Simulation summary

## monoclinic InSbSe$_4$ in P2/m, No. 10
hybrid DFT (HSE06) results
calculated band gap: 0.10 eV

## C2N2PbS2 in C2/c
r²SCAN+rVV10 results
calculated band gap: 2.85 eV